First-principles data

At the PBEsol level, the (100) surface of RhCo (C2/m) (4.2 Å film) shows an average DOS within approximately ±0.2 eV of the Fermi level of 1.145 states/eV per atom, a spin polarisation in the vicinity of the Fermi level of -26.68 % and a highest spin moment of any atom of 1.991 μ_B.
According to PBE, Hg2PBr(11-20) surface (R3m) (film thickness 8.7 Å) has an E_surf of 0.02 J m⁻².
At the PBEsol level, a (010) film of SnBaS2 (~12 Å thick) shows an electron affinity of 2.04 eV.
At the PBE level, Ga3BP4 (P-43m) shows an electron effective mass m* of 0.28 m0.
According to PBEsol, β-cobalt(110) surface (film thickness 11.0 Å) has a ⟨dNN⟩ of 2.381 angstrom, a film thickness t from the outermost nuclear positions of 9.578 angstrom and a shortest nearest-neighbor distance of 2.336 angstrom.
According to PBEsol, the (100) surface of In2GaAs3 (Imm2) (4.2 Å film) has an electron affinity of 3.63 eV.
At the HSE06 level, neutral Se on the Te site (Se_Te) (3-fold site) in a sheet of Sc4Se3Te3 (20-atom host supercell) shows a computed width of the largest electronic gap close to EF of 1.619 eV and a computed gap between the highest occupied and lowest unoccupied levels of 1.619 eV.
According to r2SCAN, indium antimonide (remark: doubtful: so small a gap may close between the k-points) has a computed E_gap of 0.02 eV. Experiment gives InSb (F-43m) a band gap of 0.17 eV (zincblende, 300 K).
According to LAK, a neutral C-on-Si antisite (site 5 of 7) in SnSi7C8 (Pm) (32-atom cell) has a computed width of the largest electronic gap close to EF of 1.975 eV and a computed gap between the highest occupied and lowest unoccupied levels of 1.975 eV.
According to HSE06, As at the S position (As_S) in a sheet of MoSSe (x_As = 25%) (remark: doubtful) has an electron affinity of 5.42 eV.
At the MACE-MPA-0 (machine-learned potential) level, a neutral Zr vacancy in ZrTiO4 (I-4m2) (under -1% of biaxial strain in the (001) plane, 30-atom cell, from the pure elements) shows a formation energy of 14.30 eV.
According to PBEsol, a neutral Ti interstitial in Hf3Ti3N4 (R32) (40-atom cell) has an average DOS within approximately ±0.4 eV of the Fermi level of 0.443 states/eV per atom.
At the PBEsol level, HfTiC (R3m) shows a cell volume per atom of 14.4 Å³ per atom.
According to r2SCAN, Si5CGe4(11-20) surface (R3m) (film thickness 7.5 Å) (remark: doubtful: it includes the strain energy of another functional's geometry) has an E_surf of 1.04 J m⁻².
According to WC, a sheet of Sn2TiZrS4Se4 has a mixing enthalpy ΔH_mix with respect to TiSnS2Se2 and ZrSnS2Se2 in the same 2D structure of 4.432 meV atom⁻¹.
At the PET-MAD-S 1.6 (machine-learned potential) level, Al8C3Si3 (Cm) shows a cell volume per atom of 15.8 Å³ per atom.
According to PBEsol, cubic tantalum carbide has a unit-cell parameter a of 4.444 angstrom. Measurements on TaC (Fm-3m) find a = 4.455 Å (face-centred cubic).
At the PBE level, N at the O position (N_O) (next to 4 Al) in Al4SiO8 (C2/m) (x_N = 6.25%) (remark: doubtful) shows a highest spin moment of any atom of 0.240 μ_B.
According to r2SCAN, a neutral H interstitial in C15 MgZn2 (Fd-3m) (24-atom cell) has a maximum change in position of a host atom of 0.092 angstrom.
According to PET-OMat-S+D3(BJ) (machine-learned potential), a sheet of Sb4Te5Se has a mixing enthalpy ΔH_mix with respect to Sb2Se3 and Sb2Te3 in the same 2D structure of -3.683 meV atom⁻¹.
At the PBE level, Ti3CN2 (P-3m1) shows a compression modulus of 268 GPa.
According to SevenNet-0 (machine-learned potential), L12 Au3Pt (Pm-3m) has a ΔE_mix vs. Fm-3m Pt and Fm-3m Au of 19.12 meV atom⁻¹.
At the PBEsol level, a neutral C vacancy (site 1 of 5) in C5Si (P3m1) (under +0.75% of biaxial strain in the (0001) plane ({111} on the underlying cubic axes), 54-atom cell) shows a maximum change in position of a host atom of 0.182 angstrom.
At the r2SCAN+rVV10 level, MoSnSe2S2 (Pm) (remark: doubtful: it includes the strain energy of another functional's geometry) shows a ΔEf of -0.52 eV per atom.